compound  symmetry  functional  net magnetization [Bohr magnetons per atom]
SnS2  P-3c1  r2SCAN+rVV10  0.00
BeTeCl2  I-4m2, tetragonal  r2SCAN+rVV10  0.00